First-principles data

When Mo3OS5 (space group Cm) is calculated with r2SCAN, the density is 4.69 g/cm³, the energy above competing phases is 47 meV/atom and the cohesive energy is 4.95 eV/atom.
When HfSnN2 (space group R3m) is calculated with r²SCAN+rVV10, the density is 8.75 g/cm³, the energy above competing phases is 300 meV/atom and the cohesive energy is 5.78 eV/atom.
We ran r2SCAN on CeBiHf10O24 (space group P1) and found that its density is 9.65 g/cm³, its energy above competing phases is 52 meV/atom and its cohesive energy is 7.35 eV/atom.
Experimentally, GaN (P63mc) has a cohesive energy of 4.47 eV per atom. Experimentally, GaN (wurtzite, P63mc) has a density of 6.085 g/cm³. We ran r²SCAN+rVV10 on GaN (space group P4/nmm) and found that its density is 5.77 g/cm³, its energy above competing phases is 792 meV/atom and its cohesive energy is 3.83 eV/atom.